Calculations on a Sn–In defect pair (SnHf–InHf) in m-hafnium oxide (charge 0, spin 1/2, about C1 symmetry, nucleus: O with 3 Hf at 2.04 to 2.19 Å, 2.68 Å from the atom with the most spin) with PBEsol on HSE06 geometries (remark: a lower, rearranged state exists) yield an isotropic hyperfine interaction with the oxygen-17 nucleus of -7.21 MHz, a ¹⁷O anisotropic HFCC A_aniso (A∥ = A_iso + 2A_aniso) of -13.1 MHz and a spin density integrated over the atom's Voronoi cell of 0.084 electrons. Calculations on a N–Mg defect pair (NO–MgAl) in alpha-alumina (R-3c) (charge -1, spin 1/2, about C1 symmetry, nucleus: O with 4 Al at 1.85 to 1.98 Å, 2.63 Å from the atom with the most spin) with r2SCAN on HSE06 geometries (remark: in a test radical the isotropic part was over 25% off the all-electron value) yield an isotropic hyperfine interaction with the oxygen-17 nucleus of -11.2 MHz and a ¹⁷O anisotropic HFCC A_aniso (A∥ = A_iso + 2A_aniso) of -6.34 MHz.